When Fe₄VMg (No. 216) is calculated with PET-OMat-S (machine-learned potential), the wavenumber of the lowest-lying optical phonon at the Brillouin zone centre (negative if imaginary) is 155.2 cm^-1.
We ran vdW-DF-C09 on Cs2NaZnF6 (Fm-3m) (at 16 GPa) and found that its wavenumber of the lowest-lying optical phonon at the Brillouin zone centre (negative if imaginary) is 95.89 cm^-1.
When Ti2TaW5 (C2/m) (+4.5% biaxial strain in the (001) plane, other dimensions held) is calculated with DFT (r2SCAN), the wavenumber of the lowest-lying optical phonon at the Brillouin zone centre (negative if imaginary) is 107.8 cm^-1.
We ran CHGNet 0.3.0+D3(BJ) (machine-learned potential) on HgLiBr₃ (No. 12) (-1% biaxial strain in the (001) plane) and found that its wavenumber of the lowest-lying optical phonon at the Brillouin zone centre (negative if imaginary) is 15.75 cm^-1.